Compound & Symmetry & Functional & Net magnetic moment [μB per atom] \\
\hline
Ba₃WO₆ & Fm3̄m & DFT (r2SCAN) & 0.00 \\